Fe4SiGe3 (Im-3m)
functional: PBEsol
bulk modulus: 221 GPa

TaRh₂B₄ (#71)
functional: PBEsol
bulk modulus: 321 GPa

Sn₂PbSi₅ (#111)
functional: HISS
bulk modulus: 74 GPa

Fr₂MoCuI₆ (#225)
functional: PBEsol
remark: not the ground state
bulk modulus: 28 GPa

LaAgIn₅ (#123)
functional: HSE06
bulk modulus: 53 GPa

HfFe₄Pd (#216)
functional: PBEsol
bulk modulus: 196 GPa

Mg2HgZnTe4 (Pmm2)
functional: PET-OMAD-S (machine-learned potential)
bulk modulus: 39 GPa

SrNiCuZn (#160)
functional: MACE-MPA-0 (machine-learned potential)
bulk modulus: 47 GPa

Sc₃BrCl₂I₆ (#8)
functional: rVV10
bulk modulus: 10 GPa

LuCuO₂ (#166)
functional: N12
bulk modulus: 133 GPa

ZnHgSn2As4 (I-4)
functional: LDA
bulk modulus: 62 GPa

Sc₃Tl₂InS₆ (#12)
functional: PBEsol
bulk modulus: 57 GPa